With DD-PBE0 on HSE06 geometries, we obtain for Cu on Zn's site next to N on O's site in wurtzite ZnO (P63mc) (charge +2, spin 1, about Cs symmetry, nucleus: Zn with 3 O at 1.95 Å and 1 N at 2.13 Å, 2.13 Å from the atom with the most spin) (remark: the isotropic part lacks core polarization) a ⁶⁷Zn isotropic hyperfine interaction A_iso of 4.75 MHz and a ⁶⁷Zn dipolar hyperfine coupling T (A∥ = a_iso + 2T) of 1.19 MHz.

Calculations on a vacancy of In in InGaZnO4 (P2/m) (Ga and Zn ordered in rows, charge -2, spin 1/2, on the In site with 6 O at a mean 2.19 Å, about Cs symmetry, nucleus: Zn with 5 O at 1.96 to 2.21 Å, 2.02 Å from the atom with the most spin) with DD-PBE0 on HSE06 geometries (remark: the isotropic part lacks core polarization) yield a ⁶⁷Zn isotropic hyperfine interaction A_iso of -17.2 MHz and a ⁶⁷Zn dipolar hyperfine coupling T (A∥ = a_iso + 2T) of 1.93 MHz.